First-principles data

When S-site Br (BrS) (site 4 of 4) in SnPb2S2Se (space group Pm, #6) (substituted fraction x = 1/8) is calculated with DFT (r2SCAN), the substitution energy E_sub is 0.36 eV.
When Pd-site Cd (CdPd) in Pd3PtFe12 (space group Im-3m, #229) (substituted fraction x = 1/6) is calculated with PET-OMat-S (machine-learned potential), the substitution energy E_sub is 1.12 eV.
We ran DFT-PBEsol on Al-site Ni (NiAl) (next to 8 Al and 4 Mn) in Al8Mn5 (space group R3m, #160) (substituted fraction x = 1/16) (remark: doubtful) and found that its substitution energy E_sub is -0.49 eV.
We ran vdW-DF2 on Te substituting for Al in chalcopyrite CuAlSe2 (space group I-42d) (1 in 8) (remark: doubtful: it includes the strain energy of another functional's geometry) and found that its substitution energy E_sub is 3.97 eV.
We ran DFT (LDA) on S-site Se (SeS) (5-fold site) in In3S4 (space group P-1, #2) (substituted fraction x = 1/20) (remark: doubtful: it includes the strain energy of another functional's geometry) and found that its substitution energy E_sub is 0.37 eV.
We ran DFT (r2SCAN) on Zr-site Na (NaZr) in Zr2Al4C5 (space group R-3m, #166) (substituted fraction x = 1/6) and found that its substitution energy E_sub is 6.41 eV.
When Se-site I (ISe) in Sc5CSe4 (space group I4/m, #87) (substituted fraction x = 1/12) is calculated with DFT (r2SCAN), the substitution energy E_sub is 2.60 eV.
When Ga-site Al (AlGa) (14-fold site) in Ga3NbTi4 (space group I4/mmm, #139) (substituted fraction x = 1/12) is calculated with DFT (r2SCAN), the substitution energy E_sub is 0.26 eV.